{"formula": "Sc2Ta4O2Se11", "sg": "P-1, triclinic", "xc": "r2SCAN+rVV10", "signed distance to the hull of all other phases (positive above) [meV/atom]": 61}